| Crystal | Symmetry | Case | Functional | Remark | Result |
|---|---|---|---|---|---|
| RhSi | #62 | freestanding 0.46-nm-thick (010)-oriented thin film, 3 atomic layers thick, [100] transport direction, T = 300 K | DFT (r2SCAN) | not checked against measurements; magnetic here, unlike the bulk, perhaps spuriously; functionals differ widely on its moments | G$_{ball}$/W (ΔE$_{F}$ = -0.2 eV) 1.81 G₀/nm; G$_{ball}$/W (ΔE$_{F}$ = -0.1 eV) 2.20 G₀/nm; G$_{ball}$/W (ΔE$_{F}$ = +0.1 eV) 3.76 G₀/nm; G$_{ball}$/W (ΔE$_{F}$ = +0.2 eV) 3.64 G₀/nm |
| reaction Co(acac)2* → Co(CH3C(O)CHC(CH2)O)(acac)* + H* on Co/Si-terminated CoSi(100) precovered with 1.9 acac per nm² | - | 1.56 nm² cell, acac: acetylacetonate | RPBE//rev-vdW-DF2 | the reactant is unbound in this method, so this means little | forward barrier E$_{a}$,fwd, referenced to the adsorbed reactant 2.47 eV |
| aqueous Si–Si hydrolysis of the silicon model cluster SiH$_{2}$(SiH$_{3}$)–SiH$_{3}$ | - | direct pathway with no adduct intermediate, in pure water, 4 extra water molecules treated explicitly | r²SCAN-D4/SMD//B3LYP-D4 | this method missed its lab check | activation free energy at 25 °C (largest rise from the reactants or any earlier minimum) 119.2 kJ mol⁻¹; log10 of the Eyring rate constant per bond (s⁻¹) in pure water at 25 °C -8.1 |
| a free-standing (100) film of 6 cation layers cut from polar orthorhombic (Pca21) HfO2 | - | polar axis c, 1×2 cell, bare, doped with 2 Lu for Hf and 1 O vacancy per 51 Å² cell, dopants in the second cation layer | PBEsol on r²SCAN+rVV10 geometries | not checked against measurements | lutetium dissolution energy (bixbyite Lu$_{2}$O$_{3}$ in, monoclinic HfO$_{2}$ out) 0.395 eV per Lu; change in vacuum-level offset upon doping (face nearer the dopants minus far face) -0.39 eV |
| a parallel bilayer of GeI2 in AbC BcA stacking | - | sites lettered from the bottom, anions in capitals | optB86b-vdW | not checked against measurements | interlayer shear phonon frequency with the layers treated as rigid 11.6 cm-1; interlayer breathing frequency ω$_{LB}$ in the rigid-layer model 24.8 cm-1 |
| sapphire (Al$_{2}$O$_{3}$) | - | germanium atom occupying an aluminum lattice site complexed with a silicon atom occupying an aluminum lattice site, charge -1, spin 1/2, about C3 symmetry, nucleus: Al with 6 O at 1.81 to 1.99 Å, 4.09 Å from the atom with the most spin, mean of 3 alike | r²SCAN on HSE06 geometries | this charge is never the stable one; the isotropic part lacks core polarization | a$_{iso}$(²⁷Al) 1.89 MHz; ²⁷Al anisotropic hyperfine constant b (A∥ = a + 2b) 0.31 MHz |
| cubic diamond (C) | - | manganese on a lattice site, charge +1, spin 1, about C3v symmetry, nucleus: C with 4 C at 1.53 to 1.55 Å, 3.91 Å from the atom with the most spin, mean of 12 alike | hybrid DFT (HSE06) | - | smallest-magnitude principal component of the carbon-13 HFC tensor -1.02 MHz; intermediate-magnitude principal value of the ¹³C hyperfine tensor -1.25 MHz; A(¹³C) principal value (largest in magnitude) -1.63 MHz; core contribution to A$_{iso}$(¹³C) 0.36 MHz |
| HfB$_{2}$ | #191 | AlB$_{2}$-type, (0001)[2$\bar{1}$$\bar{1}$0] shear, other stress components relaxed | DFT (PBEsol) | not checked against measurements | engineering shear strain at peak shear stress 28 % |
| 4H-SiC | - | iridium interstitial, 4H phase, in the +3 charge state | DFT (r2SCAN) | - | C Bader charge averaged over 3 atoms of the type with the lower signed value among 2 types 2.2 Å from the defect center -2.44 e; C Bader charge averaged over 3 atoms of the type with the higher signed value among 2 types 2.2 Å from the defect center -2.35 e; mean QTAIM charge q(Si) of 3 atoms 2.2 Å from the centre of the defect 2.67 e; mean QTAIM charge q(Si) of 3 atoms 2.7 Å from the centre of the defect 2.73 e; mean QTAIM charge q(Si) of 3 atoms 3.6 Å from the centre of the defect 2.73 e |
| β-Si$_{3}$N$_{4}$(0001) surface with 6.0 NH$_{2}$ and 6.0 NH groups per nm² | - | I atom (in I3Si; bonded to Si; one of 3 alike) of the adsorbed product of the step N-H* + SiI4 → N-SiI3* + HI, θ = 0.67 nm⁻² | PBEsol ΔSCF on r²SCAN+rVV10 geometries | its lab check passed, but had no case like this; the product may have lower forms | E$_{B}$(I 3d5/2) (adsorbate-free surface E$_{vac}$ = 0, calibrated to one experimental line) 624.57 eV |
| HfF4(100) | - | ligand transfer F* + BCl3 → Cl* + BFCl2, which hands Cl to a top Hf atom (originally bonded to 6 F; already with 1 Cl in place of as many F), 1.52 nm² cell | r²SCAN+rVV10 | not checked against measurements | most strongly bound state energy found, relative to the isolated reactants -1.05 eV; reaction energy from the most strongly bound state found to the separated products 0.98 eV |
| fluorinated anatase TiO2(101), with 5.2 terminal F and 5.2 bridging F per nm², after adsorbing 1.7 HF per nm² | - | periodic surface cell, 1.16 nm² in area | r²SCAN+rVV10 | a rebuilt layer, which a real surface needn't reach; from a provisional projection | average F–Ti ICOHP of added F bonded to 1 Ti -6.53 eV; mean ICOBI per F–Ti bond, added F with 1 Ti neighbours 1.01 |